First-principles data

HfIrSb [P4/nmm, #129] was studied in optPBE-vdW (remark: doubtful), where its density of states within about 0.4 eV of the Fermi level equals 0.355 states/eV per atom. SiSe2 [P-3m1] was studied in rVV10, where its calculated smallest direct gap equals 0.993 eV. Within WC, PtZn2Al [P63/mmc] is found to have a density of states within about 0.2 eV of the Fermi level of 0.218 states/eV per atom. Within PBEsol, Co₃Si [Pm3̄m, #221] (↑↓↑↓ spin stacking of (111) planes) is found to have a net moment of 0.0 μB/atom. CrBiO₃ [Pm3̄m, #221] was studied in WC (remark: not the ground state), where its net moment equals 0.6 μB/atom. When CrBiO3 (C2/c) is measured, the saturation moment per atom is 0.01 μB (in a saturating field, approximate weak net moment of antiferromagnet, below 120 K). Within LDA, CSe₂ [P4₂/mnm, #136] (under 2 GPa) (remark: doubtful) is found to have a hole mass (harmonic mean over directions) of 0.621 m_e. Within PBEsol+SOC, PtNi3 [I4/mmm] (no spin) is found to have a density of states within about 0.4 eV of the Fermi level of 2.002 states/eV per atom. Ni4Al5 [P-1] was studied in BEEF-vdW, where its volume equals 13 Å³/atom.